Computed values

DFT (r2SCAN) gives beryllium diffusion via vacancies in cubic RuTi in Pm$\bar{3}$m (occupying the Ti lattice site, associated with a missing Ti atom) a Q$_B$(Be, TS) from Bader charge analysis of 1.27 e, a Be magnetic moment at the saddle point of 0 μ_B, a transition-state relaxation volume of -6.7 Å3, a shortest Be–Ru separation in the transition-state geometry of 2.62 angstrom and a shortest Be–Ti separation in the transition-state geometry of 2.93 angstrom. DFT (r2SCAN) predicts that beryllium in an interstitial position complexed with a substitutional cadmium impurity at the gallium site in wurtzite gallium nitride (charge +1, atom: Be with 3 N at 1.60 to 1.67 Å and 5 Ga at 2.22 to 2.55 Å, part of the defect) has a net Bader charge on Be in the ground state of 1.67 e.